{"formula": "Sr4SbTe2Cl", "sg": "I4/mmm", "case": "-2.4% biaxial strain in the (100) plane", "xc": "PBEsol", "remark": "doubtful", "εs": 18.7}